[DFT-HSE06] MnB4 (Immm): heat of formation = 0.01 eV atom⁻¹
[DFT (LDA)] monoclinic Mg2Hg2S3Te (Cm) (remark: doubtful: it includes the strain energy of another functional's geometry): heat of formation = -0.78 eV atom⁻¹
[DFT-r2SCAN] tetragonal RuTiHf2 (P4/mmm): heat of formation = -0.38 eV atom⁻¹
[MACE-MPA-0 (machine-learned potential)] rhombohedral Li5Ge (R32): heat of formation = -0.22 eV atom⁻¹
[DFT-r2SCAN] AgHf2N3 (P-3m1): heat of formation = -1.35 eV atom⁻¹
[DFT-r2SCAN] InB3AsSb3 (Amm2): heat of formation = 0.33 eV atom⁻¹
[DFT-r2SCAN] trigonal In4Ni6AgAu (P3m1): heat of formation = -0.01 eV atom⁻¹
[DFT-PBEsol] Fe5CoNi2 (I4/mmm): heat of formation = 0.03 eV atom⁻¹